Q: What does DFT (PBEsol) give for the (100) surface of PtCu2Al [I-4m2] (3.7 Å film)?
A: The surface formation energy is 1.88 J m⁻².

Q: What does mBEEF give for the (0001) surface of Ag4In [R-3m] (11.7 Å film) (remark: doubtful: it includes the strain energy of another functional's geometry)?
A: The surface formation energy is 0.75 J m⁻².

Q: What does PET-OMat-S (machine-learned potential) give for the (100) face of B2Ti2W [#127] (9.0 Å thick film)?
A: The surface formation energy is 3.28 J m⁻².

Task: estimate the LDA (VWN) result for the (001) surface of PdAu2Al6 [Immm] (19.0 Å film) (remark: doubtful: it includes the strain energy of another functional's geometry).
Answer: surface formation energy 1.39 J m⁻²

Q: What does optB88-vdW give for the (100) face of Fe2IrRh6 [#12] (12.4 Å thick film) (remark: doubtful: it includes the strain energy of another functional's geometry)?
A: The surface formation energy is 2.47 J m⁻².

Task: estimate the PET-OMAD-S+D3(BJ) (machine-learned potential) result for the (110) face of ordered Ga0.5Al0.5Sb [#122] (4.3 Å thick film).
Answer: surface formation energy 0.73 J m⁻²

Q: What does DFT (PBEsol) give for the (100) surface of YAgSi [Pnma] (14.1 Å film)?
A: The surface formation energy is 1.61 J m⁻².

Q: What does DFT (r2SCAN) give for the (001) face of Mo2V [#11] (14.9 Å thick film)?
A: The surface formation energy is 2.99 J m⁻².

Q: What does DFT (r2SCAN) give for the (010) face of ordered AlP0.8As0.2 [#8] (5.8 Å thick film)?
A: The surface formation energy is 1.06 J m⁻².

Q: What does PET-MAD-S 1.6 (machine-learned potential) give for the (101) face of Sn3Y5 [#140] (13.5 Å thick film)?
A: The surface formation energy is 1.01 J m⁻².

Q: What does MACE-MPA-0 (machine-learned potential) give for the (11-20) face of Co3MoSi5 [#156] (5.7 Å thick film)?
A: The surface formation energy is 1.76 J m⁻².

Q: What does mBEEF give for the (100) surface of CeAu4Zn2 [I4/mmm] (6.9 Å film) (remark: doubtful: it includes the strain energy of another functional's geometry)?
A: The surface formation energy is 0.96 J m⁻².

Q: What does SevenNet-l3i5 (machine-learned potential) give for the (10-10) face of cesium dibromoiodate(I) [#166] (7.4 Å thick film)?
A: The surface formation energy is 0.04 J m⁻².

Task: estimate the hybrid DFT (HSE06) result for the (100) face of ordered Mg0.4Cd0.6Se0.4Te0.6 [#119] (4.5 Å thick film).
Answer: surface formation energy 0.25 J m⁻²

Q: What does MACE-MPA-0 (machine-learned potential) give for the (001) face of AsCrPd [#62] (3.8 Å thick film)?
A: The surface formation energy is 0.95 J m⁻².

Task: estimate the HISS result for the (11-20) surface of Hf4Sb2AsP [P-3m1] (9.5 Å film) (remark: doubtful: it includes the strain energy of another functional's geometry).
Answer: surface formation energy 1.60 J m⁻²